Simulation summary

1. ZnCdCuO3 in P4mm: r2SCAN+rVV10 V/N 12.6 Å³/atom